Simulation summary

clean Cu(111), reaction HfCp(NMe2)3 → C11H22HfN3* + H* (by C-H scission; HfCp(NMe2)3 = (cyclopentadienyl)tris(dimethylamido)hafnium) at a full inhibitor layer of 1,3-dimethylimidazol-2-ylidene (bound by IMe → C5H7N2* + ½ H2; 3.4 per nm²), 1.48 nm² slab cell, gas phase at 10 Pa by transition-state theory on rev-vdW-DF2//r2SCAN+rVV10 (remark: not checked against measurements; a product has no bond to the surface, and might desorb; the inhibitors move aside, over an unknown barrier; with estimated vibrations) -> base-10 logarithm of the reverse rate coefficient in s⁻¹ at 250 °C 8.0
amorphous HfO2 with 6.7 OH per nm², reaction O-H* + HfCp(NMe2)3 → O-Hf(C5H5)(NMe2)2* + HNMe2 (HfCp(NMe2)3 = (cyclopentadienyl)tris(dimethylamido)hafnium) at a full inhibitor layer of 3-hexyne (bound by hexyne + H* → C6H11*; 2.5 per nm²), less one molecule per cell,, 1.19 nm² cell, gas at 10 Pa by transition-state theory on optB88-vdW//r2SCAN+rVV10 (remark: not checked against measurements; a spectator ligand has slipped on or left its metal; one patch of a glass that a learned potential made; with estimated vibrations) -> base-10 logarithm of the reverse rate coefficient in s⁻¹ at 250 °C 12.2
bare Mo(110), reaction MoOCl4 → MoOCl3* + Cl* at a full inhibitor layer of butanethiol (bound by BuSH → C4H9S* + ½ H2; 5.9 per nm²), less one molecule per cell,, 1.54 nm² cell, gas at 10 Pa by transition-state theory on optB88-vdW//r2SCAN+rVV10 (remark: not checked against measurements; an unconfirmed saddle; the inhibitors move aside, over an unknown barrier; with estimated vibrations) -> base-10 logarithm of the reverse rate coefficient in s⁻¹ at 400 °C 12.2
TiN (100), bare, reaction RuO4 → RuO3* + O* at a full inhibitor layer of pyridine (bound by pyridine → C5H4N* + ½ H2; 4.5 per nm²), 1.78 nm² slab cell, gas phase at 10 Pa by transition-state theory on r2SCAN+rVV10 (remark: not checked against measurements; from a constrained structure, not a true saddle; its electronic state is in doubt; other bonds change too; with estimated vibrations) -> base-10 logarithm of the reverse rate coefficient in s⁻¹ at 250 °C -3.8